## wurtzite CdS in P63mc, (11-20) surface, 10.3 Å film
PBE+D3(BJ) results
calculated smallest direct gap: 1.782 eV
experiment: bulk CdS (hexagonal, P63mc): band gap 2.42 eV

## VHfS$_4$ in #10, freestanding sheet, 1 layer
optB88-vdW results
remark: doubtful: it includes the strain energy of another functional's geometry
formation energy: -1.3 eV/atom

## SnSi$_7$Ge$_8$ in #1, neutral silicon vacancy (site 5 of 7), 32-atom cell, from the pure elements
PBEsol results
remark: doubtful: it includes the strain energy of another functional's geometry
formation energy: 2.4 eV

## NaAgCl2 in P3m1, Cd substituting for Na (site 2 of 3), 11.1% Cd
PBE results
remark: doubtful: the moment doesn't fit the electron count, so bands are partly filled on this k-mesh
net spin moment of the cell: 0.778 μB
largest spin moment on one atom: 0.190 μB

## titanium dioxide(B), (100) facet, 17.5 Å film
SevenNet-l3i5 (machine-learned potential) results
remark: doubtful: a label or description may not fit the structure that was computed
surface energy: 1.3 J/m2
experiment: TiO2 (rutile, P42/mnm): mean surface energy 2.2 J/m² (surface enthalpy)

## (100) NiTiGeSi surface in #31, 5.8 Å film
PBE results
density of states within about 0.2 eV of the Fermi level: 0.780 states/eV per atom

## TiVSi4 in P2/c, (001) surface, 4.1 Å film
PBE results
work function: 3.9 eV

## (010) MgCaC$_2$N$_4$ surface in #12, 5.2 Å film
PBEsol results
electron affinity: 1.7 eV

## (110) CuAu-I-type MnNi surface, 6.1 Å film
PBE results
calculated band gap: 0.0 eV
experiment: bulk MnNi (L1_0, P4/mmm): band gap 0 eV (a metal, no gap)

## (11-20) AgAu surface in #166, 8.6 Å film
vdW-DF results
density of states within about 0.2 eV of the Fermi level: 0.284 states/eV per atom

## (100) NiPdSi$_2$ surface in #31, 10.2 Å film
r2SCAN results
surface energy: 1.6 J/m2

## (11-20) GaInP$_2$ surface in #156, 4.0 Å film
LDA results
remark: doubtful: it includes the strain energy of another functional's geometry
surface energy: 0.7 J/m2

## B2 IrAl in Pm-3m, (110) surface, 10.5 Å film
LDA results
calculated band gap: 0.0 eV

## SnS in Pnma, (010) surface, 6.0 Å film
r2SCAN results
calculated band gap: 0.8 eV
experiment: bulk SnS (orthorhombic, Pnma): band gap 1.08 eV

## spinel zinc orthostannate, neutral oxygen vacancy, 28-atom cell, from the pure elements
PBE results
formation energy: 2.4 eV

## (100) C49 titanium disilicide surface, 7.0 Å film
PBEsol results
surface energy: 2.2 J/m2